DFT results

HSE06+D3(BJ) predicts that Zr2SSeTe2 (P3m1) (external pressure of 0.5 GPa) (remark: without LO-TO splitting) has an ω_max(Γ) of 309 cm⁻¹.